First-principles data

When LaYRh2As2 in Imm2 (1 + 1 superlattice) is calculated with GGA-PBEsol, the DOS near EF (about ±0.4 eV) is 0.548 states/eV per atom.
When Y3SiGeF in P-4m2, tetragonal (2 + 2 superlattice) is calculated with GGA-PBEsol, the DOS near EF (about ±0.4 eV) is 0.675 states/eV per atom.
When CrSiMo2N4 in P-3m1, trigonal (2 + 2 superlattice) is calculated with PW91, the DOS near EF (about ±0.4 eV) is 0.476 states/eV per atom.
When NbMoSe4 in P-6m2, hexagonal is calculated with optB88-vdW (remark: doubtful), the DOS near EF (about ±0.4 eV) is 0.393 states/eV per atom.
When fcc Ir in Fm-3m is calculated with WC+SOC, the DOS near EF (about ±0.4 eV) is 1.010 states/eV per atom.
When SrCaScReO6 in F-43m (1 + 1 superlattice) is calculated with AM05, the DOS near EF (about ±0.4 eV) is 0.396 states/eV per atom.
When Ba2Ag2BiAs in P-6m2 (1 + 1 superlattice) is calculated with LDA, the DOS near EF (about ±0.4 eV) is 0.110 states/eV per atom.
When TaNbS2Se2 in P3m1, trigonal (2 + 2 superlattice) is calculated with SCAN (remark: doubtful), the DOS near EF (about ±0.4 eV) is 0.645 states/eV per atom.
We ran LDA on TaNb5N6 in P-62m, hexagonal and found that its DOS near EF (about ±0.4 eV) is 0.203 states/eV per atom.
When cubic perovskite lanthanum titanium trioxide is calculated with vdW-DF-cx, the DOS near EF (about ±0.4 eV) is 0.443 states/eV per atom.
When Zr6AlSn in Pm-3 is calculated with r²SCAN, the DOS near EF (about ±0.4 eV) is 1.162 states/eV per atom.
We ran GGA-PBEsol on Li2InSb in P4/mmm and found that its DOS near EF (about ±0.4 eV) is 0.299 states/eV per atom.
We ran rev-vdW-DF2 on ordered Nb0.5Ta0.5Si2 in F222, orthorhombic and found that its DOS near EF (about ±0.4 eV) is 0.312 states/eV per atom.
When A15 Zr3Hg is calculated with GGA-PBE, the DOS near EF (about ±0.4 eV) is 0.793 states/eV per atom.
We ran r²SCAN on HfSTe in P3m1, trigonal and found that its DOS near EF (about ±0.4 eV) is 0.166 states/eV per atom.
When BaSrTaSnO6 in P4mm (1 + 1 superlattice) is calculated with SCAN, the DOS near EF (about ±0.4 eV) is 0.236 states/eV per atom.
We ran GGA-PBE on ordered Mo0.25W0.75 in R-3m, rhombohedral and found that its DOS near EF (about ±0.4 eV) is 0.516 states/eV per atom.
We ran GGA-PBEsol on MnNi3Al2Zn2 in P4/mmm, tetragonal (4 + 4 superlattice) and found that its DOS near EF (about ±0.4 eV) is 0.512 states/eV per atom, its DOS spin polarization near EF is -16.07 % and its highest spin moment of any atom is 2.808 Bohr magnetons.
We ran WC on Hf2ZrCN2 in P3m1, trigonal and found that its DOS near EF (about ±0.4 eV) is 0.267 states/eV per atom.
We ran GGA-PBE on TaV in Cmme, orthorhombic (2 + 2 superlattice) and found that its DOS near EF (about ±0.4 eV) is 1.365 states/eV per atom, its directionally averaged bare plasma frequency is 6.398 eV and its direction-averaged ρλ is 5.401 10⁻¹⁶ Ω m².
When CuNiMnIn in P4/mmm, tetragonal (2 + 2 superlattice) is calculated with LDA, the DOS near EF (about ±0.4 eV) is 0.565 states/eV per atom, the DOS spin polarization near EF is -27.92 % and the highest spin moment of any atom is 3.440 Bohr magnetons.
We ran revPBE on HfTiN in Pmn21, orthorhombic and found that its DOS near EF (about ±0.4 eV) is 0.498 states/eV per atom.
We ran GGA-PBE on MgCu2Si in P63/mmc and found that its DOS near EF (about ±0.4 eV) is 0.201 states/eV per atom.
We ran revPBE on Ta2MoWCN in Pm, monoclinic (1 + 1 superlattice) and found that its DOS near EF (about ±0.4 eV) is 0.476 states/eV per atom.
When MnWSi2 in Amm2, orthorhombic is calculated with RPBE, the DOS near EF (about ±0.4 eV) is 0.697 states/eV per atom.
We ran LDA (VWN) on LiSc in P4/nmm, tetragonal (4 + 4 superlattice) and found that its DOS near EF (about ±0.4 eV) is 1.242 states/eV per atom.
We ran r2SCAN+D4 on Mg2Zn2SSeTe2 in P4mm, tetragonal (1 + 1 superlattice) and found that its DOS near EF (about ±0.4 eV) is 0.096 states/eV per atom.
We ran PBE+D3(BJ) on HfSeTe in C2/m and found that its DOS near EF (about ±0.4 eV) is 0.189 states/eV per atom.
We ran r2SCAN+D3(BJ) on NaCuIn2I8 in P3m1 (1 + 1 superlattice) and found that its DOS near EF (about ±0.4 eV) is 0.722 states/eV per atom and its highest spin moment of any atom is 0.000 Bohr magnetons.
When orthorhombic palladium monogermanide is calculated with WC, the DOS near EF (about ±0.4 eV) is 0.280 states/eV per atom.
We ran GGA-PBE on Fe2Co3Pt3 in P-4m2, tetragonal and found that its DOS near EF (about ±0.4 eV) is 0.930 states/eV per atom, its DOS spin polarization near EF is -47.68 % and its highest spin moment of any atom is 2.987 Bohr magnetons.
When NiPd in P4/mmm, tetragonal (3 + 3 superlattice) is calculated with GGA-PBE, the DOS near EF (about ±0.4 eV) is 1.520 states/eV per atom, the DOS spin polarization near EF is -49.42 % and the highest spin moment of any atom is 0.741 Bohr magnetons.